DFT results

1. L12 ScIn₃ (Pm3̄m): LDA theoretical VBM–CBM gap 0.00 eV
2. Ba₄GaO (P2₁/m): r2SCAN theoretical VBM–CBM gap 0.00 eV
3. Sr2InNbO6 (I4/m): r2SCAN magnetic moment 0.00 μB per atom
4. ZnAl₂Se₂S₂ (C2): DD-r2SCANH with spin-orbit coupling theoretical VBM–CBM gap 4.15 eV
5. AgCuCdSiSe₄ (I4̄): r2SCAN+rVV10 shear modulus μ 18 GPa, Young's modulus (Y) 50 GPa
6. Zn₃BeTe₄ (P4̄3m): G0W0 with spin-orbit coupling theoretical VBM–CBM gap 2.88 eV
7. Hf₂GaSb₃(1 1 2) surface (P4̄m2): r2SCAN+rVV10 surface energy per unit area 1.29 J/m2
8. β-Rh₂As, Hᵢ: r2SCAN binding energy of a single interstitial H atom -0.52 eV, relaxation volume Ω_rel of an interstitial hydrogen atom 6.0 Å³, total magnetic moment of the cell with one extra H atom relative to the pristine cell 0.00 μ_B
9. InAl3Sb4 (P-43m): r2SCAN shear modulus μ 30 GPa, Young's modulus (Y) 75 GPa
10. Ca₄AlZr₄Ge₇O₂₈ (P1): r2SCAN heat of formation -2.70 eV atom⁻¹
11. Mn5Al (P-3m1): r2SCAN compression modulus 79 GPa
12. LiGaSnSe4 (I-4), (110) surface: r2SCAN+rVV10 (remark: perhaps lowered by a distortion) surface energy per unit area 0.60 J/m2
13. tin(II) oxalate (C2/c): HSE06 theoretical E_g (direct) 3.84 eV
14. Zr₂TaGe₂(2 0 1) surface (P4/mbm): r2SCAN surface energy per unit area 1.98 J/m2
15. 2H-SnS2 (P-3m1): HSE06 theoretical VBM–CBM gap 2.11 eV [experiment: band gap 2.21 eV (CdI2 type, indirect, optical absorption)]
16. Mn₆Si₂B (P6̄2m): r2SCAN compression modulus 136 GPa